Q: What does MEAM (force field) give for Pt7Ni5 [Pmm2] (+1% biaxial strain in the (010) plane)?
A: The E_strain is 2.440 meV per atom and the average in-plane stress (tensile positive) is 2.882 GPa.

Task: estimate the r2SCAN meta-GGA result for Hf5CrCo4 [P4/mmm, #123].
Answer: formation energy per atom -0.30 eV per atom

Task: estimate the HSE06+D3 result for C4H12Si [Pnma] (at 2 GPa).
Answer: cell volume per atom 7.9 Å^3/atom

Q: What does r2SCAN meta-GGA give for Pd6In2SnSb [P-6m2, #187]?
A: The formation energy per atom is -0.43 eV per atom.

Task: estimate the HLE16 result for Mg3Al2SiO8 [Cm] (remark: doubtful).
Answer: hole effective mass (harmonic mean over directions) 3.609 m_0

Task: estimate the PET-OMat-S (machine-learned potential) result for Hf3ScSb2 [P-4m2, #115] (remark: without LO-TO splitting).
Answer: highest Γ-point phonon frequency 261 cm⁻¹

Task: estimate the MS2 result for SbGaBr6 [R-3, #148].
Answer: hole effective mass (harmonic mean over directions) 1.180 m_0

Task: estimate the PET-OMat-S (machine-learned potential) result for Ti8Co4SnSb3 [Cm, #8].
Answer: formation energy per atom -0.37 eV per atom

Task: estimate the MACE-MPA-0 (machine-learned potential) result for SrCaSi4O10 [P1, #1] (remark: doubtful; without LO-TO splitting).
Answer: highest Γ-point phonon frequency 962 cm⁻¹

Q: What does DSH give for AsS [C2/c] (at 1.5 GPa)?
A: The theoretical minimum direct energy gap is 2.529 eV.

Task: estimate the DFT (PBEsol) result for Cs2PdHgBr6 [I4/mmm, #139] ([100] axis strained by -3%, remaining dimensions unchanged).
Answer: E_strain 2.743 meV per atom and stress along the uniaxial loading direction (positive for tension) -0.936 GPa

Task: estimate the HSE06+D3 result for PNO2F6 [C2/m] (at 1 GPa).
Answer: unit-cell edge length a 8.572 Å, cell length b 5.610 Å, lattice constant c 4.840 Å, ρ 2.725 g/cc, mean nearest-neighbour distance 1.464 Å and avg. NN distance at the P site (6 neighbors) 1.611 Å